diamond (Fd-3m) with Sn on 3.12% of the C sites (5.5×10²¹ cm⁻³), periodic array of neutral dopants, at the undoped r2SCAN lattice
functional: DFT (r2SCAN)
remark: not checked against measurements
theoretical ΔEg from dopant-induced strain only: -0.225 eV

thallium-doped diamond (Fd-3m, 1.56% of C sites substituted, 2.8×10²¹ cm⁻³), neutral dopants on a regular lattice, r2SCAN cell of the dopant-free crystal
functional: DFT (r2SCAN)
remark: not checked against measurements
theoretical ΔEg from dopant-induced strain only: -0.120 eV